Simulation summary

[r²SCAN+rVV10] CaAuSb in #194: net magnetic moment μ = 0.0 μ_B/atom
[DFT (r2SCAN)] CaAl₂P₂Te in #160: net magnetic moment μ = 0.0 μ_B/atom
[DFT (r2SCAN)] ThNi₂Ir₃ in #191: net magnetic moment μ = 0.0 μ_B/atom
[DFT (r2SCAN)] Be4SiN4 in Cm: net magnetic moment μ = 0.0 μ_B/atom
[DFT (r2SCAN)] BaSnNbN₃ in #129: net magnetic moment μ = 0.0 μ_B/atom
[r²SCAN+rVV10] Ag2InSbO6 in Cccm (remark: the magnetic order is undecided): net magnetic moment μ = 0.0 μ_B/atom
[r²SCAN+rVV10] Ca₇Pm₅Tl₂Sn₂N₄ in #10 (remark: 4f moments left out): net magnetic moment μ = 0.0 μ_B/atom
[DFT (r2SCAN)] GaMo₃N₅ in #8 (remark: the magnetic order is undecided): net magnetic moment μ = 0.0 μ_B/atom
[DFT (r2SCAN)] HfV2Co in P4/nmm: net magnetic moment μ = 0.1 μ_B/atom
[DFT-PBEsol] NbMnGe in #189: net magnetic moment μ = 0.1 μ_B/atom
[r²SCAN+rVV10] NbSeO4 in Cmm2: net magnetic moment μ = 0.0 μ_B/atom
[DFT (r2SCAN)] corundum (Al₂O₃): net magnetic moment μ = 0.0 μ_B/atom
[DFT (r2SCAN)] Ba₂GeO₃ in #198: net magnetic moment μ = 0.0 μ_B/atom
[r²SCAN+rVV10] Hf₄S₅ in #194: net magnetic moment μ = 0.0 μ_B/atom
[DFT (r2SCAN)] MnRh₂O₅H in #194 (remark: the magnetic order is undecided): net magnetic moment μ = 0.0 μ_B/atom
[r²SCAN+U] NiScRhO₅ in #2: net magnetic moment μ = 0.0 μ_B/atom